DFT results

gas-phase reaction TiCl3 → TiCl2 + Cl | PBE0-D3(BJ) | reaction enthalpy ΔrH at T = 298 K: 433.9 kJ mol⁻¹ | ΔrS at 298 K, 1 bar: 133 J/(mol K)
gas-phase reaction CH3NHCN → CH3 + NHCN | r2SCAN+rVV10//PBE0-D3(BJ) | reaction enthalpy ΔrH at T = 298 K: 277.4 kJ mol⁻¹
gas-phase reaction Sc(acac)3 → Sc(acac)2(CH3) + CH3C(O)CHCO, acac: acetylacetonate | RPBE//PBE0-D3(BJ) (remark: not checked against measurements) | reaction enthalpy ΔrH at T = 298 K: 270.8 kJ mol⁻¹
gas-phase reaction Hf(MeCp)(NMe2)3 → Hf(MeCp)H(NMe2)2 + MeN=CH2 | PBE0-D3(BJ) (remark: not checked against measurements) | reaction enthalpy ΔHr at T = 298 K: 188.2 kJ mol⁻¹ | molar reaction entropy Δ_rS_m at 298 K and 1 bar: 169 J/(mol K)
exchange reaction MoF5(g) + AlH3(g) → MoHF4(g) + AlH2F(g) | r2SCAN-D4//ωB97X-D3(BJ) (remark: not checked against measurements) | enthalpy change of the reaction at 298 K: -86.7 kJ mol⁻¹
gas-phase reaction Ta(NtBu)(NEt2)3 + NH3 → Ta(NtBu)(NH2)(NEt2)2 + HNEt2 | r2SCAN-D4//PBE0-D3(BJ) (remark: not checked against measurements) | reaction enthalpy ΔHr at T = 298 K: 3.4 kJ mol⁻¹
gas-phase proton-transfer reaction Ir(CH2CHCH2)(CO)3 + N2H4 → Ir(NH2NH)(CO)3 + CH3CHCH2 | ωB97M-V//ωB97X-D3(BJ) (remark: this method missed its lab check on transition metals' reaction enthalpies) | enthalpy change of the reaction at 298 K: 27.1 kJ mol⁻¹ | reaction free energy ΔG at 100 °C and 1 bar: 15.7 kJ mol⁻¹ | reaction free energy ΔG at 200 °C and 1 bar: 12.5 kJ mol⁻¹ | reaction free energy ΔG at 300 °C and 1 bar: 9.2 kJ mol⁻¹ | reaction free energy ΔG at 400 °C and 1 bar: 5.9 kJ mol⁻¹
the gas-phase reaction Hf(CH3)2Cp2 + Si(O)(OSiH3)2 → Hf(OSi(OSiH3)2(cyclo[CHCHCHCHCH]))(CH3)2Cp, second reactant: a molecular model of a silanone, which is an Si=O; surface modeled: silica | PW6B95-D3(BJ)//ωB97X-D3(BJ) (remark: not checked against measurements) | enthalpy change of the reaction at 298 K: -226.0 kJ mol⁻¹